r2SCAN meta-GGA run on rhombohedral TlSr2IO6 [R3, #146] finished: field gradient Vzz (Tl) = 5.63 ×10²¹ V/m², field gradient's asymmetry (Tl) = 0.00, field gradient Vzz (I) = 0.85 ×10²¹ V/m², field gradient's asymmetry (I) = 0.00, quadrupole coupling size (I) = 14.1 MHz, highest NQR line (I) = 4.24 MHz
r²SCAN+rVV10 shifted to the HSE06 gap run on monoclinic Cs2TcBr2Cl4 [C2/m, #12] finished: refractive index at long wavelengths = 1.94, electronic permittivity = 3.78, refractive index at 589 nm = 2.03, birefringence at long wavelengths = 0.095, birefringence at 589 nm = 0.129, Abbe number = 12
r²SCAN+U+rVV10 run on monoclinic Cu2CdTe3O8Cl2 [P2/c, #13] finished: sizes of spin moments (with spin-orbit coupling, Cu) = 0.70 μB
r2SCAN meta-GGA run on tetragonal ScCoRu2C [P4/mmm, #123] finished: theoretical band gap = 0.00 eV
r2SCAN meta-GGA run on orthorhombic FeNi2 [Cmcm, #63] finished: volume = 11.0 Å³ per atom
r²SCAN+U run on orthorhombic CsAlVF6 [Imma, #74] finished: mean spins with what they induce (V) = 3 μB
r2SCAN meta-GGA run on monoclinic AuSbO4 [C2/c, #15] finished: gap slope with pressure = 40.7 meV/GPa, theoretical gap slope with log volume = -1.47 eV, theoretical least direct gap slope with log volume = -1.71 eV, hydrostatic bulk modulus = 36.2 GPa
r2SCAN meta-GGA run on orthorhombic LaAu3Al3 [Pmmn, #59] finished: plasma frequency = 4.29 eV, rms Fermi velocity = 5.57 ×10⁵ m/s, resistivity times mean free path = 16.7 ×10⁻¹⁶ Ω m², lowest plasma frequency = 3.54 eV, highest plasma frequency = 5.02 eV, resistivity times mean free path along best axis = 12.7 ×10⁻¹⁶ Ω m²